Calculations on a short-circuited Mo(110)/Hf0.5Zr0.5O2(001)/Mo(110) capacitor with a polar Pca2_1 film (8 cation planes thick, ordered alloy, bcc Mo strained to fit the film, abrupt single-domain model, polarization counted from cubic fluorite, with Ta in place of all the outermost cations and 1/2 O added for each outermost cation at its top interface, polarized away from the top interface, at the interface that the polarization points away from) with r²SCAN+rVV10 (remark: not checked against measurements; the film reconstructed here) yield an O(film)–Mo(electrode) contacts per unit interface area of 21.5 per nm², a shortest contact distance between film O and electrode Mo atoms of 2.04 angstrom, an average O(film)–Mo(electrode) bond length of 2.18 angstrom, a Ta(film)–Mo(electrode) contacts per unit interface area of 22.7 per nm², a shortest contact distance between film Ta and electrode Mo atoms of 2.65 angstrom and an average Ta(film)–Mo(electrode) bond length of 3.27 angstrom.